Calculated properties

r2SCAN+D3(BJ) predicts that C6H14CuN4O12 (space group P-1) has a maximum atom-resolved spin moment of 0.728 μB.